| Formula | Case | Functional | Remark | Result |
|---|---|---|---|---|
| hydroxylated monoclinic HfO2(-111) with 2.3 terminal OH, 2.3 bridging OH and 2.3 H2O per nm² | reaction O-H* + ZnEt2 → O-ZnEt* + C2H6 (first ligand exchange), 1.31 nm² simulation cell | r2SCAN+rVV10 | other bonds change too | zero-point correction to the activation barrier (from the adsorbed state) -0.14 eV; zero-point correction to the transition-state energy (relative to the separated reactants) -0.12 eV; zero-point correction to the reaction energy (from the separated reactants to the separated products) -0.02 eV |
| SiO2(101) surface (α-cristobalite) bearing 4.9 OH/nm² as single silanols | reaction O-GaEt2* + O3 → O-GaEt(OOOEt)* (oxidant's insertion; following O-H* + GaEt3 → O-GaEt2* + C2H6; the grafted Ga is bonded to one O and one OH of the surface), 1.63 nm² simulation cell | r2SCAN+rVV10 | the saddle covers only a later part of the step | zero-point correction to the activation barrier (from the start of the path) 0.00 eV; zero-point correction to the transition-state energy (relative to the separated reactants) -0.04 eV |